Compound, Symmetry, Functional, Average electron effective mass [mₑ]
Cs5AuCl4, I4/mmm, r2SCAN, 0.47
orthorhombic Sn3PtO8, No. 71, PBEsol, 0.33
tetragonal Sr4NBiO, No. 107, r²SCAN+D3(BJ), 0.14
CsRbK2I4, P2/m, BEEF-vdW, 0.36
tetragonal Ba2GaO3Cl, No. 129, r2SCAN, 0.39
monoclinic RbK3AuICl2, No. 6, r2SCAN, 0.60
monoclinic Na3Ag2AuC6, No. 12, PBEsol, 0.31
PbLaLiSeTe2, Cmcm, WC, 0.47
orthorhombic Sb2ZrO5, No. 36, r2SCAN, 0.70
YPdAs, F-43m, HSE06, 0.41
Ga7As4Sb3, R3m, HISS, 0.06
monoclinic BaSrAg2Se3, No. 8, r2SCAN, 0.20